Calculated properties

tetragonal CdMgRb₂As₂ [P-4m2] by r2SCAN -> energy of formation -0.69 eV/atom
tetragonal HfSi₃C₄ [P-4m2] by mBEEF -> energy of formation -0.19 eV/atom